At the BEEF-vdW level, MgGa₂GeN₄ (space group I4̄2m, tetragonal) (uniaxial ε_[001] = -1.5%, ε⊥ = 0) shows a calculated E_gap of 2.07 eV.
According to SevenNet-l3i5 (machine-learned potential), In₃Ga₂N₄As (space group R3m, rhombohedral) has a mean atomic volume of 16.5 A^3/atom.
According to r2SCAN+D3(BJ), VSTe (space group P3m1, trigonal) has a C13 of 10.59 GPa, a C33 of 34.97 GPa, a C44 of 7.95 GPa, a largest local spin magnetic moment μ_spin of 1.491 Bohr magnetons and a Poisson's ratio from the Hill-averaged bulk and shear moduli of 0.368.
According to DFT-r2SCAN, AlSc₄InN₆ (space group P3m1, trigonal) has a hole eff. mass (directional harmonic avg.) of 0.522 m_e.
According to DFT-PBEsol, TiCu₂Ga (space group P4/mmm, tetragonal) has a lowest zone-center optical phonon frequency (negative if imaginary) of 127.1 cm-1, a ρph(300 K) in the ab plane of 34.73 uOhm cm, a phonon-induced electrical resistivity in the c direction at 300 K of 16.02 uOhm cm, a dimensionless electron–phonon coupling λel-ph of 0.499 and an electronic MFP λe (T = 300 K) of 3.226 nm.
At the r2SCAN+D3(BJ) level, NaAlAsH (space group P6₃mc, hexagonal) shows a calculated E_gap of 2.50 eV.
According to SCAN+rVV10, ordered In₀.₂₅Ga₀.₂₅Al₀.₅As₀.₅Sb₀.₅ (space group P2, monoclinic) has a formation energy from the elements of -0.26 eV atom⁻¹.
As measured, unstrained LaGaO3 (perovskite, Pnma) has a static permittivity of 25 (298 K). At the DFT-PBEsol level, rhombohedral LaGaO3 (space group R-3c) (+2.4% biaxial strain in the (0001) plane) shows an εs of 37.1.
At the HSE12s level, Y₃ZnHgIn (space group I4/mmm, tetragonal) shows an electronic DOS in a window of about ±0.4 eV centered on the Fermi energy of 0.594 states/eV per atom and an energy of mixing ΔE_mix (reference states: Y₃Zn₂In and Y₃Hg₂In, both in space group P4/mmm) of 6.911 meV atom⁻¹.
According to rVV10, GeSb₂Se₄ (space group R3̄m, rhombohedral) (-0.75% strain applied along the [0001] axis) has a lowest zone-center optical phonon frequency (negative if imaginary) of -26.21 cm-1.
At the DFT-r2SCAN level, ZnInGe₃ (space group Cm, monoclinic) shows a formation energy from the elements of 0.25 eV atom⁻¹.
When BeO (P63mc) is measured, the band gap is 10.6 eV. According to DFT-HSE06, beryllium oxide (space group P4₂/mnm, tetragonal) has a calculated E_gap of 9.15 eV.
At the HSEsol level, MoCu5 (space group Cmmm) shows an electronic DOS in a window of about ±0.2 eV centered on the Fermi energy of 0.365 states/eV per atom.
At the DFT-r2SCAN level, ScPd₄CuGa₂ (space group P4/mmm, tetragonal) shows a formation energy from the elements of -0.67 eV atom⁻¹.
According to DFT-PBEsol, LaCuSnS3 (space group P21/m) (+2% biaxial strain in the (001) plane, other dimensions held) has a lowest zone-center optical phonon frequency (negative if imaginary) of 46.85 cm-1, an average ε∞ of 8.913 and a zero-frequency electronic refractive index (directional average) of 2.985.
According to DFT-PBEsol, CsBaSb (space group P4/nmm, tetragonal) has a bulk modulus B0 of 16 GPa.